At the rev-vdW-DF2 level, H2O2* dissociation to 2 OH* on Mo(110) pre-covered with 8.9 Cl atoms/nm² (A = 1.12 nm²) (remark: not checked against measurements; an adsorbed state may be short-lived; only a state on top of the layer, and a chemisorbed one may have been missed; the layer rearranges into a higher form than its reference, and a lower one may exist) shows a reaction energy E_rxn, non-interacting separate adsorbates of -4.60 eV.

According to r2SCAN, an interstitial Ir in p-OSG (SiCOH), CH3/Si = 2/3 (total cell charge 0, mean over cells of the lowest-energy site) (remark: the glass is a bond-switching model) has a Bader partial charge of iridium of -0.26 e and a total spin magnetic moment of 1 μB.

At the r2SCAN level, an O atom (bonded to 2 Ga and 2 Zn; to 1 Ga and 2 Zn without the defect; 1.99 Å from the defect) at an O vacancy holding two H (charge +2; as one H on metal and a hydroxyl; the missing O was bonded to 2 Ga and 1 Zn; nearest metals Ga at 1.5 Å, Zn at 2.4 Å, Ga at 2.5 Å, Zn at 3.1 Å and Zn at 3.3 Å) in amorphous Ga-Zn oxide (Ga:Zn = 1:1) (remark: such values missed their lab check; a learned potential made the glass) shows a nuclear quadrupole coupling constant C_Q of ¹⁷O of -1.77 MHz and a quadrupolar asymmetry of 0.75.

According to rev-vdW-DF2, the band of the wag of PH2 bonded to Si (one mode per cell) at the reacting site after the step PH3(g) → PH2* + H* (at the two atoms of one dimer (bare Si and bare Si)) on adsorbate-free Si0.25Ge0.75(001)-2×1 (simulation cell of 2.5 nm²) (remark: not checked against measurements; the product may have lower forms) has an out-of-plane IR intensity per cell of 1.6 km/mol.